Calculations on Nd₆TaO₁₂ (P1̄) with HSE06 (remark: 4f levels left out) yield a computed band gap of 1.70 eV. Calculations on SrAg2In3 (C2/m) with r²SCAN yield a computed band gap of 0.00 eV. Calculations on SrCdZn2O4 (I-42m) with HSE06 yield a computed band gap of 2.54 eV. Calculations on ordered Mg₀.₅Zn₀.₅S (I4̄2d) with HSE06 yield a computed band gap of 3.89 eV.